Calculated properties

| formula | space group | theory | ρ [g/cm3] | ⟨dNN⟩ [angstrom] | a [angstrom] | c lattice constant [angstrom] | mean distance between the tantalum site and the 6 closest atoms [angstrom] |
|---|---|---|---|---|---|---|---|
| ordered LiNb₀.₅Ta₀.₅O₃ | R-3 | DFT (PBE) | 5.870 | 1.998 | 5.210 | 13.85 | 1.999 |